First-principles data

HfNiAl2 [Cmcm] by r2SCAN => plasma energy 3.61 eV, Fermi velocity vF (rms) 4.78 ×10⁵ m/s, resistivity–mean free path product (ρλ) 18.9 ×10⁻¹⁶ Ω m², min. plasma freq. 3.27 eV, largest principal value of ωp 4.07 eV, resistivity scaling figure of merit ρλ for the best axis 15.3 ×10⁻¹⁶ Ω m²
tetragonal antimony trichloride difluoride [I4, no. 79] by r2SCAN+rVV10 => average Bader volume of Sb 10.8 Å³, average Bader volume of Cl 32.1 Å³, average Bader volume of F 15.3 Å³
rhombohedral NiFeB2O6 [R-3, no. 148] by r2SCAN+U => elastic tensor component C11 340 GPa, elastic tensor component C12 147 GPa, elastic tensor component C13 87.4 GPa, elastic tensor component C33 219 GPa, elastic tensor component C44 70.4 GPa, elastic tensor component C14 11.6 GPa
tetragonal Zn7CuSr2 [P-4m2, no. 115] by r2SCAN => plasma energy 5.31 eV, Fermi velocity vF (rms) 6.66 ×10⁵ m/s, resistivity–mean free path product (ρλ) 12.5 ×10⁻¹⁶ Ω m², min. plasma freq. 4.62 eV, largest principal value of ωp 5.62 eV, resistivity scaling figure of merit ρλ for the best axis 10.7 ×10⁻¹⁶ Ω m²
tetragonal RuCeSiH [P4/nmm, no. 129] by r2SCAN => net magnetic moment μ 0.00 μ_B/atom
tetragonal AuMn7N2 [P4/mmm, no. 123] by r2SCAN => shortest Mn–N bond length 1.99 Å, distance between nearest manganese atoms 2.82 Å, shortest Mn–Au bond length 2.83 Å
tetragonal RuMo4V5 [P4/mmm, no. 123] by r2SCAN => elastic tensor component C11 430 GPa, elastic tensor component C12 156 GPa, elastic tensor component C13 154 GPa, elastic tensor component C33 422 GPa, elastic tensor component C44 51.3 GPa, elastic tensor component C66 66.2 GPa
triclinic GaIBr [P1, no. 1] by r2SCAN+rVV10 => ΔEf -0.66 eV atom⁻¹
orthorhombic Sn2InMg2 [Cmmm, no. 65] by r2SCAN => reflectance trough wavelength 640 nm, reflectivity at the dip wavelength 60 %
cubic InAgPdY [F-43m, no. 216] by r2SCAN => imaginary part of the interband dielectric function at 0.5 eV 82, imaginary part of the interband dielectric function at 0.75 eV 33, imaginary part of the interband dielectric function at 1 eV 28, imaginary part of the interband dielectric function at 1.25 eV 22, imaginary part of the interband dielectric function at 1.5 eV 15, imaginary part of the interband dielectric function at 2 eV 7.4
monoclinic Ca2PdP2O8 [C2/m, no. 12] by r2SCAN => average Bader volume of Ca 12.4 Å³, average Bader volume of Pd 19.4 Å³, average Bader volume of P 2.8 Å³, average Bader volume of O 14.9 Å³
monoclinic RhMnLa2O6 [C2/m, no. 12] by HSE06 => theoretical band-gap energy 1.67 eV
orthorhombic FeAt2 [Ibam, no. 72] by r2SCAN+rVV10 => electron effective mass m* 5.60 m₀
monoclinic Pt4IrRh3 [C2/m, no. 12], Mössbauer hyperfine parameters of 193Ir by r2SCAN => δ(Ir) relative to metallic Ir -0.11 mm/s
cubic Pa3SrBa4O12 [Im-3m, no. 229] by r2SCAN => O 2p orbital occupancy per atom 4.9, EF-referenced center of mass of the occupied O 2p partial DOS -5.56 eV
orthorhombic Pt2Ba3Sb3 [Cmcm, no. 63] by r2SCAN+rVV10 => Ba 5p orbital occupancy per atom 6.0, EF-referenced center of mass of the occupied Ba 5p partial DOS -13.70 eV, Pt 5d orbital occupancy per atom 9.2, EF-referenced center of mass of the occupied Pt 5d partial DOS -3.08 eV, Sb 5s orbital occupancy per atom 1.7, EF-referenced center of mass of the occupied Sb 5s partial DOS -9.33 eV